First-principles data

LDA predicts that a sheet of monoclinic MoVTe4 in #8 (3-layer-thick film) (remark: doubtful) has a WF of 4.99 eV. r²SCAN+rVV10 predicts that a sheet of orthorhombic MoReS4 in #59 (1-layer-thick film) has a WF of 4.59 eV.